Simulation summary

* trigonal Ag3Te2 (No. 164): r2SCAN+D4 cell volume per atom 24.2 Å3/atom
* tetragonal ordered Mg0.8Zn0.2S (No. 119): r2SCAN+rVV10 E_f -1.56 eV/atom
* tetragonal Pd2LaMgLi (No. 119), -0.8% [100] uniaxial strain: PBEsol cell volume per atom 19.8 Å3/atom
* BaLaO (P4/nmm): HSE06 bulk modulus B 22 GPa
* tetragonal PdSr2 (No. 140): SCAN density of states within about 0.2 eV of the Fermi energy 0.444 states/eV per atom
* monoclinic ordered Al0.25Ga0.75P0.5Sb0.5 (No. 5), biaxial ε∥ = -3%, (100) plane: PET-OMAD-S (machine-learned potential) strain-induced change in total energy 13.30 meV/atom, mean biaxial stress (tension positive) -3.058 GPa
* CuNb3O8 (C2/c): r2SCAN+D3(BJ) E_f -2.57 eV/atom
* Mg2GeO4 (Fddd): PBEsol transverse sound velocity vt of the polycrystalline aggregate 3.667 km/s, Debye temperature from elastic wave velocities 546.1 K [experiment: Mg2GeO4 (olivine structure, Pnma): transverse speed of sound = 4.16 km/s (polycrystal, bulk density 4.038 g/cm3)]
* tetragonal Pt3PdIr4 (No. 139): PBEsol+DMFT largest long-lived d-shell local moment in the paramagnetic state 0.064 Bohr magnetons, maximum instantaneous local moment of a d shell 0.820 Bohr magnetons, m*/m_band 1.012
* VWTaRu (F-43m): LDA (remark: doubtful) ⟨vF⟩ 3.272 10⁵ m/s
* trigonal GeBi4Te7 (No. 164), -2.4% [11-20] uniaxial strain: optB86b-vdW strain-induced change in total energy 3.128 meV/atom, tension-positive uniaxial stress -1.259 GPa
* ScHf2B6 (P6/mmm): PET-OMat-S (machine-learned potential) minimum optical phonon frequency ω_min at the Γ point (imaginary modes negative) 173.7 cm^-1